Calculated properties

With r²SCAN, we obtain for the monoclinic Sn₂Sb₂SeTe₄(010) surface in Cm (d_slab = 12.2 Å) (remark: doubtful: it includes the strain energy of another functional's geometry) a surface formation energy of 0.17 J m⁻².

With MACE-MPA-0 (machine-learned potential), we obtain for the tetragonal LuNi₂B₂C(100) surface in I4/mmm (d_slab = 7.0 Å) a surface formation energy of 2.03 J m⁻².